DFT results

Task: estimate the PBEsol result for Ge randomly substituted for Mo in Mo (Im-3m) (N_defects/N_sites = 6.0/100).
Answer: density 10.4 g cm⁻³ and ΔV/V_0 vs. the defect-free crystal with equal site count (uncertainty ≥ 0.5 percentage points) -0.5 %

Task: estimate the r²SCAN+rVV10 result for tetragonal (P42/nmc) Hf0.25Zr0.75O2 with Gd on 6.25% of the cation sites and compensating vacancies on 1.56% of the O sites (stress-free, one quasi-random Zr23Hf7Gd2O63 cell).
Answer: density 7.180 g cm⁻³ and effective polar optical phonon frequency 220 cm^-1

Q: What does r²SCAN+rVV10 give for P42/nmc tetragonal ZrO2 containing 3.12% germanium and 3.12% cerium on the metal sites (zero pressure, one Zr30GeCeO64 SQS)?
A: The density is 6.122 g cm⁻³ and the effective polar optical phonon frequency is 228 cm^-1.

Q: What does PBEsol give for randomly placed Ag atoms on Ni sites in NiSi (Pnma) (3.1 per 100 lattice sites, or 6% of the Ni sites)?
A: The density is 6.17 g cm⁻³ and the ΔV/V_0 vs. the defect-free crystal with equal site count (uncertainty ≥ 0.5 percentage points) is 2.2 %.

Q: What does r²SCAN+rVV10 give for HfO2 (polar orthorhombic, No. 29) doped with Y and V on 6.25% and 6.25% of the cation sites respectively (zero pressure, one Hf28Y2V2O64 SQS)?
A: The density is 9.786 g cm⁻³ and the effective polar optical phonon frequency is 238 cm^-1.

Task: estimate the PBEsol result for randomly placed Cl atoms on Ni sites in NiAl (Pm-3m) (2.8 per 100 lattice sites, or 6% of the Ni sites).
Answer: density 5.82 g cm⁻³ and ΔV/V_0 vs. the defect-free crystal with equal site count (uncertainty ≥ 0.5 percentage points) 3.0 %

Q: What does r²SCAN+rVV10 give for ZrO2 in the tetragonal P42/nmc structure with Sc replacing 12.5% of the cations, charge-balanced by vacancies on 3.12% of the O sites (on a (001) polar-phase template at +2% epitaxial strain, in its own energetically favored orientation, one Zr28Sc4O62 quasirandom configuration) (remark: the tetragonal cell is distorted, and is tetragonal only on average)?
A: The density is 5.533 g cm⁻³ and the effective polar optical phonon frequency is 350 cm^-1.

Q: What does rev-vdW-DF2 give for the Au(PCl3)Cl crystal (molecular solid, space group: P21/c, formula units per primitive cell: 4)?
A: The density is 3.868 g cm⁻³, the unit-cell length along the unique axis is 14.505 Å and the lowest optic mode frequency at the Brillouin-zone centre is 21 cm^-1.

Q: What does r²SCAN+rVV10 give for polar orthorhombic ZrO2 (space group 29) with a cation-site Sn fraction of 6.25% ((111)-oriented film at 0% biaxial strain, single Zr30Sn2O64 special quasirandom structure)?
A: The density is 6.124 g cm⁻³ and the effective polar optical phonon frequency is 304 cm^-1.

Q: What does r²SCAN+rVV10 give for HfO2 (polar orthorhombic, No. 29) doped with Mg and Nb on 3.12% and 6.25% of the cation sites respectively (zero pressure, one Hf29Nb2MgO64 SQS)?
A: The density is 10.108 g cm⁻³ and the effective polar optical phonon frequency is 308 cm^-1.

Q: What does r2SCAN give for amorphous ZrB2 (remark: not checked against measurements; a learned potential made the glass)?
A: The density is 5.58 g/cm³ and the rough bulk modulus is 190 GPa.

Task: estimate the r²SCAN+rVV10 result for monoclinic HfO2 (P21/c) in which lanthanum takes 6.25% of the metal sites by successively filling neighboring metal planes normal to the polar phase's c axis and is compensated by vacancies at 1.56% of the oxygen positions (Hf30La2O63 cell at its equilibrium lattice parameters).
Answer: density 9.881 g cm⁻³ and effective polar optical phonon frequency 334 cm^-1

Task: estimate the PBEsol result for non-crystalline Ni36Al54N10 (generated by melt quenching) (remark: a learned potential made the glass).
Answer: density 4.86 g cm⁻³